Calculated properties

compound & symmetry & system & theory & remark & result \\
\hline
HfTa2Cr8Al & P3m1 & neutral Ta vacancy (next to 3 Al, 12 Cr and 1 Ta), 36-atom cell & r²SCAN & - & density of states within about 0.4 eV of the Fermi level 0.851 states/eV per atom \\
NbB3 & C2/c & - & r2SCAN+rVV10+SOC & doubtful: it includes the strain energy of another functional's geometry & formation energy -0.53 eV/atom \\